Simulation summary

## CoPt [R3̄m], on the lattice of PtRu
DFT (r2SCAN) results
computed band gap: 0.00 eV
measured: unstrained CoPt (phase not stated): band gap = 0 eV (metallic, no gap)

## AgCuP₂N₄ [I4̄]
hybrid DFT (HSE06) results
computed band gap: 3.57 eV

## A15 PdV₃, +3.38% shear strain between [001] and [110]
hybrid DFT (HSE06) results
computed band gap: 0.00 eV
measured: unstrained PdV3 (A15, Pm-3n): band gap = 0 eV (a metal, no gap)

## LiNbRhIn [F-43m], on the lattice of LiNbRhAl
MS0 results
computed band gap: 0.82 eV

## GdSbO₄ [P2/c]
HSE12s results
computed band gap: 4.86 eV

## RhCsRb₂F₆ [Fm3̄m]
SCAN results
computed band gap: 2.97 eV

## Bi₈SeS₅Te₆ [Pm]
LC-ωPBE results
remark: doubtful: differences from other cells or methods may come from unequal k-meshes, smearings or other settings
computed band gap: 4.71 eV

## A15 AlNb₃ [Pm3̄n], at 1.5 GPa
HISS results
computed band gap: 0.00 eV
measured: AlNb3 (Pm-3n) at ambient pressure: band gap = 0 eV (a metal, no gap)

## rhombohedral BiBa₂SbO₆, -0.5% biaxial strain in the (0001) plane
hybrid DFT (HSE06) results
computed band gap: 2.92 eV

## AgCd₂RhMg₄ [R3̄m]
SCAN+rVV10 results
computed band gap: 0.00 eV

## AlO [Imm2], -2% biaxial strain in the (010) plane
PBE0 results
computed band gap: 3.74 eV

## TaAu₃S₃Te [R3m]
M08-HX results
computed band gap: 3.70 eV

## SnAs₄Se₇ [P3̄m1], +2.4% uniaxial strain along [11-20]
B1WC results
remark: doubtful
computed band gap: 0.64 eV

## SiS2 [C2]
hybrid DFT (HSE06) results
computed band gap: 4.19 eV

## SnMoSe4 [Cm], at 8 GPa
rev-vdW-DF2 results
computed band gap: 0.00 eV

## RuBaSbO₆ [P312]
HSE12s results
computed band gap: 2.45 eV